Simulation summary

When a neutral cadmium vacancy (VCd) in Be1 Cd1 S1 Se1 (P3m1) (36-atom host supercell, chemical potentials taken from the elemental phases) is calculated with r2SCAN+D3(BJ)-ATM, the defect formation enthalpy ΔHf is 1.87 eV.
When a neutral oxygen vacancy (VO) (3-fold site) in lithium iron(II) phosphate (Cmcm) (28-atom host supercell, chemical potentials taken from the elemental phases) is calculated with r²SCAN, the defect formation enthalpy ΔHf is 4.77 eV.